When Ni2Co3Ru5 [Amm2] (Amm2 order with 40% unlike pairs) is calculated with MACE-MPA-0 (machine-learned potential), the energy relative to the Amm2 ordering with 60% unlike pairs is 12.53 meV atom⁻¹.